MgCuO₂ (#67), neutral vacant Mg site, simulation box of 32 atoms / PBEsol+DMFT / largest long-lived d-shell local moment in the paramagnetic state: 0.470 Bohr magnetons / largest instantaneous d-shell moment m_inst: 0.920 Bohr magnetons